Simulation summary

GGA-PBEsol run on Sc2Cu2Ga in P4/mbm, +2.4% uniaxial deformation along [110] finished: σ (uniaxial, tension positive) = 2.072 GPa
TM run on In3Ga2As3Sb2 in I-4m2, -2.4% uniaxial deformation along [100] finished: σ (uniaxial, tension positive) = -1.846 GPa
r²SCAN-L run on Ti3AlN in Pm-3m, +1.2% uniaxial strain along [001] finished: σ (uniaxial, tension positive) = -0.466 GPa
GGA-PBEsol run on Zr3InN in Pm-3m, -2% uniaxial strain along [001] finished: σ (uniaxial, tension positive) = -1.105 GPa